Computed values

Calculations on a tantalum interstitial defect (Ta_i) in β-trisilicon tetranitride (overall spin moment 1 μB when the defect charge is 0, 0 μB when it is -1, metastable arrangement when it is -1) with HSE06 (remark: one charge is never the lowest (negative U); such energies were too low in their lab check) yield a vertical emission energy for recombination of a conduction band electron with the defect in charge state 0 of 0.10 eV, an optical ionization energy (vertical) for electron detrapping from charge -1 of 1.03 eV, an Eem for hole capture at q = -1 (vertical, if radiative) of 4.74 eV and a vertical photoionization energy for hole emission from charge state 0 of 5.67 eV. Calculations on a hydrogen interstitial defect adjacent to zinc substituting for aluminum (H_i–Zn_Al) in α-aluminum(III) oxide (spin-polarized, total moment 2 μB at charge state +2 and 1 μB at charge state +1) with HSE06 (remark: it has rearranged away from the named sites; such energies were too low in their lab check) yield a vertical emission energy for recombination of a conduction band electron with the defect in charge state +2 of 6.42 eV and a vertical photoionization energy for hole emission from charge state +2 of 1.69 eV. With DD-r2SCAN, we obtain for a hydrogen interstitial defect (H_i) in zircon-type ZrSiO4 (spin-polarized, total moment 0 μB at charge state +1 and 1 μB at charge state 0) (remark: one charge is never the lowest (negative U); such values missed their lab check) a vertical emission energy for recombination of a conduction band electron with the defect in charge state +1 of 0.33 eV, an optical ionization energy (vertical) for electron detrapping from charge 0 of 2.22 eV, an Eem for hole capture at q = 0 (vertical, if radiative) of 5.46 eV and a vertical photoionization energy for hole emission from charge state +1 of 7.35 eV. Calculations on a substitutional iridium dopant (Ir_C) in cubic diamond (carbon) (spin-polarized, total moment 1 μB at charge state 0 and 0 μB at charge state -1) with r2SCAN (remark: such energies were too low in their lab check) yield a vertical emission energy for recombination of a conduction band electron with the defect in charge state 0 of 0.27 eV, an optical ionization energy (vertical) for electron detrapping from charge -1 of 0.72 eV, an Eem for hole capture at q = -1 (vertical, if radiative) of 3.64 eV and a vertical photoionization energy for hole emission from charge state 0 of 4.09 eV. Calculations on B on Si's site in HfSiO4 in I41/amd (net spin 2 μB at charge +1 and 1 μB at charge 0) with DD-r2SCAN (remark: the same atoms are lower as another defect; such values missed their lab check) yield a vertical emission energy for recombination of a conduction band electron with the defect in charge state +1 of 5.56 eV and a vertical photoionization energy for hole emission from charge state +1 of 3.03 eV. With DD-r2SCAN, we obtain for Mo on Al's site in wurtzite AlN in P63mc (net spin 0 μB at charge +3 and 1 μB at charge +2) (remark: such values missed their lab check) a vertical emission energy for recombination of a conduction band electron with the defect in charge state +3 of 4.48 eV, an optical ionization energy (vertical) for electron detrapping from charge +2 of 6.11 eV, an Eem for hole capture at q = +2 (vertical, if radiative) of 0.53 eV and a vertical photoionization energy for hole emission from charge state +3 of 2.17 eV. With r2SCAN, we obtain for an oxygen divacancy (V_O–V_O) in hafnium zirconate in Pc, No. 7 (O sites coordinated by 2 Hf + 1 Zr (mean bond 2.11 Å) and by 2 Hf + 2 Zr (mean bond 2.19 Å), magnetic moment 1 μB for q = -1 and 0 μB for q = -2, q = -1 in its metastable geometry) (remark: one charge is never the lowest (negative U); the host also self-traps holes; such energies were too low in their lab check) an Eem for hole capture at q = -2 (vertical, if radiative) of 3.36 eV. Calculations on molybdenum substituting for zinc (Mo_Zn) in wurtzite zinc monoxide in P63mc, No. 186 (spin-polarized, total moment 1 μB at charge state +3 and 2 μB at charge state +2) with DD-r2SCAN (remark: such values missed their lab check) yield a vertical emission energy for recombination of a conduction band electron with the defect in charge state +3 of 0.88 eV, an optical ionization energy (vertical) for electron detrapping from charge +2 of 3.03 eV, an Eem for hole capture at q = +2 (vertical, if radiative) of 0.32 eV and a vertical photoionization energy for hole emission from charge state +3 of 2.47 eV. With HSE06, we obtain for a nitrogen interstitial defect adjacent to titanium substituting for hafnium (N_i–Ti_Hf) in monoclinic hafnium(IV) oxide (overall spin moment 0 μB when the defect charge is +1, 1 μB when it is 0, metastable arrangement when it is 0) (remark: one charge is never the lowest (negative U); such energies were too low in their lab check) a vertical emission energy for recombination of a conduction band electron with the defect in charge state +1 of 1.18 eV and an optical ionization energy (vertical) for electron detrapping from charge 0 of 3.08 eV. Calculations on P on Si's site next to a vacancy of Si in 4H-SiC in P63mc (on the hexagonal site of Si and the quasi-cubic site of Si, net spin 3 μB at charge 0 and 2 μB at charge -1, in a metastable form at charge 0) with DD-r2SCAN (remark: such values missed their lab check) yield a vertical emission energy for recombination of a conduction band electron with the defect in charge state 0 of 1.33 eV, an optical ionization energy (vertical) for electron detrapping from charge -1 of 1.96 eV, an Eem for hole capture at q = -1 (vertical, if radiative) of 1.54 eV and a vertical photoionization energy for hole emission from charge state 0 of 2.17 eV. With DD-r2SCAN, we obtain for an oxygen self-interstitial adjacent to a hydrogen interstitial defect (O_i–H_i) in bixbyite diindium trioxide in Ia-3, No. 206 (overall spin moment 1 μB when the defect charge is +2, 0 μB when it is +1, metastable arrangement when it is +2) (remark: the pair isn't bound at some charges; such values missed their lab check) a vertical emission energy for recombination of a conduction band electron with the defect in charge state +2 of 1.17 eV. With HISS, we obtain for a vacancy on the gallium sublattice adjacent to antisite arsenic on the gallium sublattice (V_Ga–As_Ga) in zinc-blende gallium monoarsenide (spin-polarized, total moment 0 μB at charge state -1 and 1 μB at charge state -2) (remark: such values missed their lab check) a vertical emission energy for recombination of a conduction band electron with the defect in charge state -1 of 0.07 eV, an optical ionization energy (vertical) for electron detrapping from charge -2 of 0.45 eV, an Eem for hole capture at q = -2 (vertical, if radiative) of 1.27 eV and a vertical photoionization energy for hole emission from charge state -1 of 1.65 eV.